| Crystal | Space group | System | Functional | Remark | Anisotropic component (A∥ − A_iso)/2 of the ⁹¹Zr hyperfine tensor [MHz] |
|---|---|---|---|---|---|
| monoclinic ZrO2 | - | Ga(Zr)-N(O) associate, charge +3, spin 1/2, on the O site with 3 Zr at a mean 2.09 Å, about C1 symmetry, nucleus: Zr with 6 O at 2.00 to 2.29 Å and 1 N at 2.79 Å, 2.79 Å from the atom with the most spin | HSE06 | the isotropic part lacks core polarization | -2.12 |
| ordered Hf0.5Zr0.5O2 | Pc | F(O)-La(Zr) associate, polar orthorhombic phase, Hf and Zr in alternate (001) planes, charge +1, spin 1/2, on the O site with 2 Hf and 1 Zr at a mean 2.11 Å, about C1 symmetry, nucleus: Zr with 7 O at 2.02 to 2.29 Å, 2.12 Å from the atom with the most spin | r²SCAN on HSE06 geometries | a lower, rearranged state exists; the isotropic part lacks core polarization; in a test radical the isotropic part was over 25% off the all-electron value | -0.84 |